Calculated properties

PBEsol run on B₂S₂O₉, V_{B} (q = 0) defect in a sheet, supercell of 52 atoms finished: thickness excluding van der Waals radii = 7.442 Å, average nearest-neighbor outward relaxation at the defect site = 0.158 Å, maximum displacement of a host atom from its unrelaxed position = 0.892 Å
PBEsol run on Zr₄CSb₂As, (112̄0)-cut slab, roughly 7 Å in thickness, outermost Sb sites occupied by P finished: average nearest-neighbor distance ⟨dNN⟩ = 2.488 Å, thickness excluding van der Waals radii = 6.231 Å, minimum distance d_min from a substitution site to any atom in the rest of the slab = 2.612 Å
PBEsol run on TiCoGe, (101̄0)-cut slab, thickness ≈ 10 Å, indices referred to the ordered cell, Ni substituted for the outermost Co finished: work function = 4.95 eV
PET-OMAD-S (machine-learned potential) run on TiHf₆Zr₂ in Amm2, #38 finished: formation enthalpy = 0.04 eV per atom
MACE-MPA-0 (machine-learned potential) run on BaLaAgS₃ in P2₁/m, #11 finished: lowest optical phonon frequency at Γ (imaginary shown as negative) = 50.59 cm-1
WC run on L10 AuCu (remark: doubtful) finished: mean Fermi speed = 9.746 10⁵ m/s
HSE06 run on Bi₂SSe₂, V_{Se} (q = 0) defect (6-fold site) in a sheet, supercell of 35 atoms finished: calculated width of the largest electronic gap close to EF = 0.931 eV, calculated HOMO-LUMO energy gap ΔEHL = 0.931 eV
r2SCAN run on BaMg₂Ag₄ in I4/mmm, #139, Hᵢ (q = 0) defect, supercell of 28 atoms finished: electronic density of states near the Fermi level (within about 0.4 eV) = 0.355 states/eV per atom
HSE06 run on filled β-Mn-type Mo₃Pd₂N(001) surface, t_film = 8.5 Å finished: calculated bandgap energy = 0.00 eV
PBEsol run on Ca₂MgAg₃Al₄ in P4̄m2, #115, Al_{Ca} (q = 0) defect, supercell of 30 atoms finished: electronic density of states near the Fermi level (within about 0.4 eV) = 0.442 states/eV per atom
WC run on GaAlN2 in Pna21, (010) surface, 9.4 Å film finished: electron affinity = 3.38 eV
LDA run on LaAuInGa₂ in Imm2, #44 (remark: doubtful: it includes the strain energy of another functional's geometry) finished: formation enthalpy = -0.64 eV per atom
HISS run on KMg₂Cd₂As₃ in R3̄m, #166 finished: calculated bandgap energy = 1.13 eV
r2SCAN run on ordered RuGe₀.₅Si₀.₅ in Fm3̄m, #225, Fe_{Ru} defect, on 1 of 16 sublattice sites finished: a-axis lattice constant = 5.907 Å, mean dopant-site bond length (CN = 8) = 2.517 Å, relative change in mean atomic volume = -0.777 %
r2SCAN run on Rb2LiFeF6 in Fm-3m finished: maximum atom-resolved spin moment = 4.253 Bohr magnetons
WC run on La₂MnPt₉ in P4/mmm, #123, V_{Pt} (q = 0) defect (site 2 of 4), supercell of 24 atoms finished: electronic density of states near the Fermi level (within about 0.4 eV) = 0.664 states/eV per atom, spin polarization ratio near the Fermi energy = 9.99 %, net spin magnetization integrated over the cell = 8.693 Bohr magnetons, maximum atom-resolved spin moment = 3.997 Bohr magnetons
r2SCAN run on MgHgZnS₃ in Imm2, #44 finished: V/N = 22.6 Å³/atom
MACE-MPA-0 (machine-learned potential) run on ordered Zn₀.₇₅Cd₀.₂₅Se₂ in R3̄, #148 finished: V/N = 22.8 Å³/atom
HISS+SOC run on TaVMoC₂(112̄0) surface in R3m, #160, t_film = 7.6 Å finished: work function = 3.84 eV
HISS run on ordered Y₂Sn₀.₅Si₀.₅S in I4̄m2, #119 finished: electronic density of states near the Fermi level (within about 0.4 eV) = 0.132 states/eV per atom, arithmetic mean of the Voigt and Reuss shear moduli = 51.54 GPa, aggregate Young's modulus Y (VRH) = 125.6 GPa, highest Γ-point phonon frequency of the simulation cell = 294.5 cm-1, ν_VRH = 0.218, longitudinal sound velocity vl (polycrystalline) = 5.466 km/s
r2SCAN run on Mg₆SeS₅ in Pm, #6 finished: V/N = 23.1 Å³/atom
optB86b-vdW run on YPd₂Sn(101̄0) surface in P6₃/mmc, #194, t_film = 11.8 Å finished: electronic density of states near the Fermi level (within about 0.2 eV) = 0.508 states/eV per atom
HSE06 run on Fe2CoNi3 in Cmmm, (100) surface, 5.2 Å film (remark: doubtful: it includes the strain energy of another functional's geometry) finished: surface energy = 2.22 J m-2
PBEsol+SOC run on BaYb₂NiO₅ in Immm, #71 (remark: doubtful: the run may have ended in a false, metastable or unconverged electronic or spin state; 4f moments left out) finished: electronic density of states near the Fermi level (within about 0.4 eV) = 0.256 states/eV per atom, maximum atom-resolved spin moment = 0.974 Bohr magnetons, magnitude of the largest atomic orbital magnetic moment = 0.076 Bohr magnetons